DFT results

monoclinic Cu8Co4Fe (C2/m), under an applied pressure of 8 GPa
functional: DFT (r2SCAN)
net magnetization: 0.78 μ_B/atom

monoclinic Al2B4As3PSb2 (Cm), +3% axial strain in the [010] direction
functional: DFT (r2SCAN)
effective mass of electrons: 0.16 m_0

monoclinic IrTiSr2O6 (C2/m)
functional: DFT-PBEsol
volume per atom: 11.9 A^3/atom

Cr3Ir (Pm-3n)
functional: DFT (r2SCAN)
remark: doubtful: the average over energy may be far from the value at the Fermi level itself, and can even change the other way
N(E) within ~0.2 eV of E_F: 1.341 states/eV per atom

Pd3SeS5 (R3)
functional: r2SCAN+D3(BJ)
volume per atom: 17.8 A^3/atom

monoclinic Sn2MgO3 (C2/m), under biaxial strain of -2% in the (001) plane
functional: r2SCAN+D3(BJ)
effective mass of electrons: 0.61 m_0

monoclinic WYN3 (C2/c), under an applied pressure of 7.5 GPa
functional: DD-r2SCANH
calculated E_gap: 3.63 eV

monoclinic ReTa4Te10 (Cm), under biaxial strain of +2% in the (001) plane
functional: hybrid DFT (HSE06)
N(E) within ~0.4 eV of E_F: 0.354 states/eV per atom

tetragonal Ta2Y3N5O2 (I4/mmm)
functional: DFT (r2SCAN)
density: 7.605 g/cc
average nearest-neighbor distance ⟨d_NN⟩: 2.117 Å
lattice constant a: 4.020 Å
lattice constant c: 19.74 Å
d_avg (Y site to first-shell neighbours): 2.679 Å

orthorhombic MnTaV6 (Cmmm)
functional: DFT (r2SCAN)
volume per atom: 13.5 A^3/atom

trigonal B4NP2As (P3m1)
functional: RPA@r2SCAN
E_form: -0.17 eV per atom

tetragonal Pd5NbSi (P4/mmm)
functional: DFT (r2SCAN)
density: 10.14 g/cc
average nearest-neighbor distance ⟨d_NN⟩: 2.546 Å
lattice constant a: 3.942 Å
lattice constant c: 6.885 Å
average distance from the Nb site to its 12 nearest neighbors: 2.796 Å

Hg3Zn3Se4Te2 (P3m1)
functional: PET-OMAD-S (machine-learned potential)
lowest zone-center optical phonon frequency (negative if imaginary): 17.27 1/cm

InGa2TeSe2 (P3m1), at 1.5 GPa
functional: M06-HF
calculated smallest valence-to-conduction band gap at the same k-point: 5.438 eV

monoclinic InAl3Ga4As6Sb2 (Cm)
functional: HSE12
calculated E_gap: 1.20 eV

tetragonal Cu3FeTa4 (P4/mmm), at the lattice parameters of Zr4FeCu3
functional: SevenNet-0 (machine-learned potential)
remark: doubtful: it relaxed to a cell whose proportions differ from the given one's by over 8%
isotropic shear modulus μ (Hill approximation): 25.68 GPa
polycrystalline Young's modulus (Hill): 71.92 GPa
elastic modulus C11: 147.1 GPa
elastic modulus C12: 134.8 GPa
elastic modulus C13: 110.2 GPa
elastic modulus C33: 117.2 GPa

cubic SnInCu (F-43m), +1% axial strain in the [100] direction
functional: DFT-PBEsol
volume per atom: 21.1 A^3/atom

triclinic C10H8BCl2N2 (P-1)
functional: HSE06+D3(BJ)
calculated smallest valence-to-conduction band gap at the same k-point: 0.422 eV

monoclinic C22H14N2 (P2_1/c)
functional: DFT (LDA)
remark: doubtful
directionally averaged hole effective mass (harmonic mean): 2.656 m_0

CrTe5 (Cmmm)
functional: SevenNet-0 (machine-learned potential)
E_form: -0.09 eV per atom

tetragonal In2NaAgTe4 (I-42m)
functional: TASK
effective mass of electrons: 0.18 m_0

rhombohedral NbAg3S3Se (R3m)
functional: DFT (LDA)
remark: doubtful
effective mass of electrons: 0.58 m_0

triclinic C16H12N8S2 (P-1)
functional: rVV10
remark: doubtful
directionally averaged hole effective mass (harmonic mean): 3.088 m_0

Ni2AgPb (I4/mmm)
functional: DFT (LDA)
N(E) within ~0.4 eV of E_F: 0.630 states/eV per atom

triclinic C6H4F8N2O6 (P-1), -0.5% axial strain in the [100] direction
functional: HSE06+BSE
binding energy E_b of the lowest-energy direct exciton: 5.308 eV
energy of the lowest optically active exciton: 3.854 eV

monoclinic Pt3WSe8 (C2/m)
functional: optB88-vdW
calculated E_gap: 0.00 eV

hexagonal PdCoSi (P6_3/mmc)
functional: revTPSS
remark: doubtful: it includes the strain energy of another functional's geometry
E_form: -0.48 eV per atom

rhombohedral lanthanum iron oxide (R-3c), ++−− spin pattern
functional: hybrid DFT (HSE06)
max. atomic spin moment m_s: 4.141 Bohr magnetons
measured: LaFeO3 (Pnma): ordered moment 4.6 μB (for Fe)

orthorhombic Ga2AgCuSe4 (Aem2)
functional: hybrid DFT (HSE06)
remark: doubtful: it includes the strain energy of another functional's geometry
energy difference ΔE with respect to the I-4 ordered configuration: 43.96 meV/atom

hexagonal Al2CdB6 (P6/mmm)
functional: PET-OMAD-S (machine-learned potential)
volume per atom: 9.4 A^3/atom

tetragonal Cu2MoTaTi2 (P4mm)
functional: DFT-PBEsol
lattice constant a: 3.151 Å
lattice constant c: 8.846 Å
density: 9.450 g/cc
average nearest-neighbor distance ⟨d_NN⟩: 2.633 Å

trigonal Sb2Au2Sn (P3m1)
functional: DFT-PBEsol
E_form: 0.01 eV per atom